DFT results

Q: What does HSE give for the Ru<sub>Zr</sub> defect in monoclinic zirconia (charge -1, spin 1/2, about C1 symmetry, nucleus: Zr with 7 O at 2.05 to 2.29 Å, 3.33 Å from the atom with the most spin) (remark: hardly checked against measurements for such a metal; the isotropic part is numerically unsure by about 3 MHz; the isotropic part lacks core polarization)?
A: The ⁹¹Zr isotropic hyperfine coupling constant is -8.04 MHz.